α-Al2O3 (R-3c), C on Al's site next to Zr on Al's site, charge +1, spin 1/2, about C3 symmetry, nucleus: Al with 6 O at 1.82 to 2.14 Å, 3.19 Å from the atom with the most spin, mean of 3 alike | r²SCAN on HSE06 geometries (remark: this charge is never the stable one) | quadrupole coupling eQVzz/h of ²⁷Al: 5.07 MHz | net spin on the atom (in its Voronoi cell): 0.006 electrons
w-AlN, O–Y defect pair (ON–YAl), charge 0, spin 1/2, about C1 symmetry, nucleus: Al with 3 N at 1.90 to 1.92 Å and 1 O at 2.01 Å, with the most spin | DD-PBE0 on HSE06 geometries (remark: this charge is never the stable one) | quadrupole coupling eQVzz/h of ²⁷Al: 9.70 MHz | net spin on the atom (in its Voronoi cell): 0.252 electrons